{"compound": "triclinic Na2AgCuF8", "space_group": "P-1", "method": "r2SCAN", "Ag 4d PDOS per atom integrated over occupied states": 8.9, "occupied Ag 4d band center relative to the valence band maximum [eV]": -3.15, "Cu 3d PDOS per atom integrated over occupied states": 8.8, "occupied Cu 3d band center relative to the valence band maximum [eV]": -2.29, "F 2p PDOS per atom integrated over occupied states": 5.6, "occupied F 2p band center relative to the valence band maximum [eV]": -2.27}
{"compound": "tetragonal Ni8Ga", "space_group": "I4/mmm", "method": "r2SCAN", "Ni 3d PDOS per atom integrated over occupied states": 8.8, "DOS-weighted average of E − E_F over occupied Ni 3d states [eV]": -2.15, "Ga 4s PDOS per atom integrated over occupied states": 1.3, "DOS-weighted average of E − E_F over occupied Ga 4s states [eV]": -7.90, "Ga 4p PDOS per atom integrated over occupied states": 2.7, "DOS-weighted average of E − E_F over occupied Ga 4p states [eV]": -4.44}
{"compound": "trigonal NaCdCrCl6", "space_group": "P-31c", "method": "r2SCAN+U+rVV10", "Cd 4d PDOS per atom integrated over occupied states": 10, "occupied Cd 4d band center relative to the valence band maximum [eV]": -6.57, "Cr 3d PDOS per atom integrated over occupied states": 4.4, "occupied Cr 3d band center relative to the valence band maximum [eV]": -1.98, "Cl 3p PDOS per atom integrated over occupied states": 5.6, "occupied Cl 3p band center relative to the valence band maximum [eV]": -1.70}
{"compound": "monoclinic MnNi8Al2", "space_group": "C2/m", "method": "r2SCAN", "Mn 3d PDOS per atom integrated over occupied states": 5.6, "DOS-weighted average of E − E_F over occupied Mn 3d states [eV]": -2.79, "Ni 3d PDOS per atom integrated over occupied states": 8.9, "DOS-weighted average of E − E_F over occupied Ni 3d states [eV]": -2.12, "Al 3p PDOS per atom integrated over occupied states": 2.5, "DOS-weighted average of E − E_F over occupied Al 3p states [eV]": -4.37}
{"compound": "tetragonal BaNiRuP2", "space_group": "I-4m2", "method": "r2SCAN", "P 3p PDOS per atom integrated over occupied states": 3.9, "DOS-weighted average of E − E_F over occupied P 3p states [eV]": -4.38}
{"compound": "HfZr14Ti", "space_group": "Amm2", "method": "r2SCAN", "Hf 5d PDOS per atom integrated over occupied states": 2.9, "DOS-weighted average of E − E_F over occupied Hf 5d states [eV]": -1.48, "Zr 4d PDOS per atom integrated over occupied states": 3.1, "DOS-weighted average of E − E_F over occupied Zr 4d states [eV]": -1.42, "Ti 3d PDOS per atom integrated over occupied states": 2.8, "DOS-weighted average of E − E_F over occupied Ti 3d states [eV]": -1.13}
{"compound": "hexagonal Cs2CeGe3O9", "space_group": "P63/m", "method": "r2SCAN", "Ge 4s PDOS per atom integrated over occupied states": 0.6, "occupied Ge 4s band center relative to the valence band maximum [eV]": -6.65, "Ge 4p PDOS per atom integrated over occupied states": 1.0, "occupied Ge 4p band center relative to the valence band maximum [eV]": -3.48, "O 2p PDOS per atom integrated over occupied states": 5.0, "occupied O 2p band center relative to the valence band maximum [eV]": -1.62}
{"compound": "monoclinic Zr18Co5Sn4", "space_group": "Pm", "method": "r2SCAN", "Zr 4d PDOS per atom integrated over occupied states": 3.1, "DOS-weighted average of E − E_F over occupied Zr 4d states [eV]": -1.68, "Co 3d PDOS per atom integrated over occupied states": 7.8, "DOS-weighted average of E − E_F over occupied Co 3d states [eV]": -2.17, "Sn 5s PDOS per atom integrated over occupied states": 1.4, "DOS-weighted average of E − E_F over occupied Sn 5s states [eV]": -7.87}
{"compound": "VSbF10", "space_group": "P-1", "method": "r2SCAN+rVV10", "F 2p PDOS per atom integrated over occupied states": 5.5, "occupied F 2p band center relative to the valence band maximum [eV]": -1.89}
{"compound": "orthorhombic SrLa2ThN4", "space_group": "Fmm2", "method": "r2SCAN", "La 5d PDOS per atom integrated over occupied states": 1.5, "occupied La 5d band center relative to the valence band maximum [eV]": -1.80, "La 4f PDOS per atom integrated over occupied states": 0.2, "occupied La 4f band center relative to the valence band maximum [eV]": -1.31, "Th 6d PDOS per atom integrated over occupied states": 2.0, "occupied Th 6d band center relative to the valence band maximum [eV]": -1.92}
{"compound": "hexagonal RhZnIn2", "space_group": "P63/mmc", "method": "r2SCAN", "In 5p PDOS per atom integrated over occupied states": 2.3, "DOS-weighted average of E − E_F over occupied In 5p states [eV]": -3.91}
{"compound": "orthorhombic YRuZn", "space_group": "Pnma", "method": "r2SCAN", "Y 4d PDOS per atom integrated over occupied states": 2.1, "DOS-weighted average of E − E_F over occupied Y 4d states [eV]": -2.03, "Ru 4d PDOS per atom integrated over occupied states": 7.8, "DOS-weighted average of E − E_F over occupied Ru 4d states [eV]": -1.48, "Zn 3d PDOS per atom integrated over occupied states": 9.9, "DOS-weighted average of E − E_F over occupied Zn 3d states [eV]": -6.97}
{"compound": "Nb2V3Mo6", "space_group": "C2/m", "method": "r2SCAN", "Nb 4d PDOS per atom integrated over occupied states": 4.3, "DOS-weighted average of E − E_F over occupied Nb 4d states [eV]": -2.02, "V 3d PDOS per atom integrated over occupied states": 3.8, "DOS-weighted average of E − E_F over occupied V 3d states [eV]": -1.49, "Mo 4d PDOS per atom integrated over occupied states": 5.2, "DOS-weighted average of E − E_F over occupied Mo 4d states [eV]": -2.45}
{"compound": "BaCoCm2O5", "space_group": "Immm", "method": "r2SCAN+U", "number of electrons in occupied 5f states per curium atom": 7.1, "center of gravity of occupied Cm 5f states relative to the valence band edge E_v [eV]": -1.22, "O 2p PDOS per atom integrated over occupied states": 5.0, "occupied O 2p band center relative to the valence band maximum [eV]": -2.87}
{"compound": "rhombohedral Sc2AsTe", "space_group": "R-3m", "method": "r2SCAN", "Te 5s PDOS per atom integrated over occupied states": 1.7, "DOS-weighted average of E − E_F over occupied Te 5s states [eV]": -12.40, "Te 5p PDOS per atom integrated over occupied states": 4.7, "DOS-weighted average of E − E_F over occupied Te 5p states [eV]": -4.02}
{"compound": "rhombohedral Cs2U3PuO12", "space_group": "R-3m", "method": "r2SCAN+U", "Pu 6d PDOS per atom integrated over occupied states": 1.3, "occupied Pu 6d band center relative to the valence band maximum [eV]": -3.47, "Pu 5f PDOS per atom integrated over occupied states": 4.7, "occupied Pu 5f band center relative to the valence band maximum [eV]": -1.30, "O 2p PDOS per atom integrated over occupied states": 4.6, "occupied O 2p band center relative to the valence band maximum [eV]": -2.59}
{"compound": "C9H6Br2Cl2N4O2", "space_group": "P-1", "method": "r2SCAN+rVV10", "N 2p PDOS per atom integrated over occupied states": 3.8, "occupied N 2p band center relative to the valence band maximum [eV]": -5.73, "Br 4p PDOS per atom integrated over occupied states": 4.9, "occupied Br 4p band center relative to the valence band maximum [eV]": -3.90, "Cl 3p PDOS per atom integrated over occupied states": 5.1, "occupied Cl 3p band center relative to the valence band maximum [eV]": -4.26}
{"compound": "cubic Cm", "space_group": "Fm-3m", "method": "r2SCAN", "number of electrons in occupied 6d states per curium atom": 2.2, "mean energy of the occupied curium 6d states measured from E_F [eV]": -1.18, "number of electrons in occupied 5f states per curium atom": 7.1, "mean energy of the occupied curium 5f states measured from E_F [eV]": -3.60}
{"compound": "Ca2Pd4Sn3Sb", "space_group": "P-4m2", "method": "r2SCAN", "Pd 4d PDOS per atom integrated over occupied states": 9.4, "DOS-weighted average of E − E_F over occupied Pd 4d states [eV]": -3.41, "Sn 5s PDOS per atom integrated over occupied states": 1.5, "DOS-weighted average of E − E_F over occupied Sn 5s states [eV]": -7.60, "Sn 5p PDOS per atom integrated over occupied states": 3.0, "DOS-weighted average of E − E_F over occupied Sn 5p states [eV]": -2.93}
{"compound": "monoclinic BaPtSn", "space_group": "C2/m", "method": "r2SCAN", "Sn 5p PDOS per atom integrated over occupied states": 3.2, "DOS-weighted average of E − E_F over occupied Sn 5p states [eV]": -2.53}
{"compound": "monoclinic La4IrPt2", "space_group": "C2/m", "method": "r2SCAN", "Pt 5d PDOS per atom integrated over occupied states": 8.9, "DOS-weighted average of E − E_F over occupied Pt 5d states [eV]": -3.70}
{"compound": "triclinic C16H13IN2S", "space_group": "P-1", "method": "r2SCAN+rVV10", "S 3p PDOS per atom integrated over occupied states": 3.8, "occupied S 3p band center relative to the valence band maximum [eV]": -3.74, "I 5p PDOS per atom integrated over occupied states": 5.7, "occupied I 5p band center relative to the valence band maximum [eV]": -0.19}
{"compound": "monoclinic SrZnB2O5", "space_group": "C2", "method": "r2SCAN", "Zn 3d PDOS per atom integrated over occupied states": 9.9, "occupied Zn 3d band center relative to the valence band maximum [eV]": -4.30, "B 2p PDOS per atom integrated over occupied states": 1.1, "occupied B 2p band center relative to the valence band maximum [eV]": -4.84, "O 2p PDOS per atom integrated over occupied states": 5.1, "occupied O 2p band center relative to the valence band maximum [eV]": -3.07}
{"compound": "tetragonal Mo3NiRh4", "space_group": "I4/mmm", "method": "r2SCAN", "Mo 4d PDOS per atom integrated over occupied states": 5.1, "DOS-weighted average of E − E_F over occupied Mo 4d states [eV]": -3.00, "Ni 3d PDOS per atom integrated over occupied states": 8.8, "DOS-weighted average of E − E_F over occupied Ni 3d states [eV]": -1.83, "Rh 4d PDOS per atom integrated over occupied states": 8.2, "DOS-weighted average of E − E_F over occupied Rh 4d states [eV]": -3.26}
{"compound": "monoclinic Pt3SnBi5", "space_group": "P2/m", "method": "r2SCAN+rVV10", "Pt 5d PDOS per atom integrated over occupied states": 9.0, "DOS-weighted average of E − E_F over occupied Pt 5d states [eV]": -3.73, "Sn 5s PDOS per atom integrated over occupied states": 1.6, "DOS-weighted average of E − E_F over occupied Sn 5s states [eV]": -7.26, "Sn 5p PDOS per atom integrated over occupied states": 2.5, "DOS-weighted average of E − E_F over occupied Sn 5p states [eV]": -3.06}
{"compound": "rhombohedral RbK2BiCl6", "space_group": "R3", "method": "r2SCAN+rVV10", "Rb 4p PDOS per atom integrated over occupied states": 6.0, "occupied Rb 4p band center relative to the valence band maximum [eV]": -8.70, "K 3p PDOS per atom integrated over occupied states": 6.0, "occupied K 3p band center relative to the valence band maximum [eV]": -11.45, "Bi 6s PDOS per atom integrated over occupied states": 2.0, "occupied Bi 6s band center relative to the valence band maximum [eV]": -8.54}
{"compound": "orthorhombic CaAuSi", "space_group": "Imm2", "method": "r2SCAN", "Au 5d PDOS per atom integrated over occupied states": 9.7, "DOS-weighted average of E − E_F over occupied Au 5d states [eV]": -5.48, "Si 3p PDOS per atom integrated over occupied states": 3.5, "DOS-weighted average of E − E_F over occupied Si 3p states [eV]": -3.41}
{"compound": "Ni5Pt3", "space_group": "P4/mmm", "method": "r2SCAN", "Ni 3d PDOS per atom integrated over occupied states": 8.8, "DOS-weighted average of E − E_F over occupied Ni 3d states [eV]": -2.09, "Pt 5d PDOS per atom integrated over occupied states": 9.0, "DOS-weighted average of E − E_F over occupied Pt 5d states [eV]": -3.73}
{"compound": "monoclinic Mg2Rh3", "space_group": "C2/m", "method": "r2SCAN", "Rh 4d PDOS per atom integrated over occupied states": 8.4, "DOS-weighted average of E − E_F over occupied Rh 4d states [eV]": -2.83}
{"compound": "orthorhombic Er2Al", "space_group": "Pnma", "method": "r2SCAN", "Er 5d PDOS per atom integrated over occupied states": 2.1, "DOS-weighted average of E − E_F over occupied Er 5d states [eV]": -1.63, "Al 3p PDOS per atom integrated over occupied states": 2.4, "DOS-weighted average of E − E_F over occupied Al 3p states [eV]": -1.89}
{"compound": "triclinic Cu2Fe3Nb(PO4)6", "space_group": "P1", "method": "r2SCAN+U", "Cu 3d PDOS per atom integrated over occupied states": 9.2, "occupied Cu 3d band center relative to the valence band maximum [eV]": -3.69, "Fe 3d PDOS per atom integrated over occupied states": 5.6, "occupied Fe 3d band center relative to the valence band maximum [eV]": -5.68, "Nb 4d PDOS per atom integrated over occupied states": 2.5, "occupied Nb 4d band center relative to the valence band maximum [eV]": -5.04}
{"compound": "Sc4CuGa", "space_group": "Cm", "method": "r2SCAN", "Sc 3d PDOS per atom integrated over occupied states": 1.8, "DOS-weighted average of E − E_F over occupied Sc 3d states [eV]": -1.25, "Cu 3d PDOS per atom integrated over occupied states": 9.6, "DOS-weighted average of E − E_F over occupied Cu 3d states [eV]": -3.51, "Ga 4s PDOS per atom integrated over occupied states": 1.3, "DOS-weighted average of E − E_F over occupied Ga 4s states [eV]": -6.44}